DFT results

Ag2CO3(001) [P2_1/m] (4.9 Å thick film) was studied in r2SCAN, where its electron affinity χ equals 4.1 eV.

Within HSE06, the (001) surface of rock-salt CsCl [Fm-3m] (7.1 Å film) is found to have an electron affinity χ of 1.0 eV.

A sheet of InGaS2 [R3m] (2 layers) was studied in vdW-DF (remark: doubtful), where its electron affinity χ equals 4.8 eV.

GaAlO3(11-20) [R3c] (9.8 Å thick film) was studied in PBEsol, where its electron affinity χ equals 4.8 eV.

SnS(010) [Pnma] (4.0 Å thick film) was studied in WC, where its electron affinity χ equals 3.9 eV. When SnS (Pnma) is measured, the electron affinity is 3.65 eV (single crystal, 300 K, XPS and IPES).

Na2S(110) [Fm-3m] (11.3 Å thick film) was studied in LDA, where its electron affinity χ equals 2.6 eV.

Within r2SCAN+rVV10, a freestanding sheet of BiSbSeTe2 [C2/m] (2-layer) is found to have an electron affinity χ of 4.4 eV.

ordered Mg0.5Cd0.5S(11-20) [R3m] (4.1 Å thick film) was studied in PBEsol, where its electron affinity χ equals 3.6 eV.

SnGe2SeTe2(11-20) [P3m1] (6.3 Å thick film) was studied in PW91, where its electron affinity χ equals 4.3 eV.

ZnSnO3(001) [C2/m] (17.4 Å thick film) was studied in PBE, where its electron affinity χ equals 6.2 eV.

A freestanding sheet of GeSb2S2Te2 was studied in r2SCAN (remark: doubtful), where its electron affinity χ equals 4.8 eV.

A freestanding sheet of BN [P-6m2] (2-layer) was studied in rev-vdW-DF2 (remark: doubtful), where its electron affinity χ equals 1.6 eV. Experiment gives BN (cubic, F-43m) an electron affinity of -0.3 eV.

A freestanding sheet of ordered GaTe0.5S0.5 was studied in SCAN (remark: doubtful), where its electron affinity χ equals 3.6 eV.

Within PBEsol, InBSb2(11-20) [P3m1] (4.0 Å thick film) is found to have an electron affinity χ of 4.3 eV.

Within r2SCAN+rVV10, a freestanding sheet of SiH [P-3m1] (1-layer slab) is found to have an electron affinity χ of 2.8 eV.

Within HSE03, the (110) surface of zinc-blende InSb [F-43m] (6.9 Å film) is found to have an electron affinity χ of 4.3 eV. Experimentally, it has an electron affinity of 4.59 eV (single crystal, (110) face, photoelectric threshold minus gap).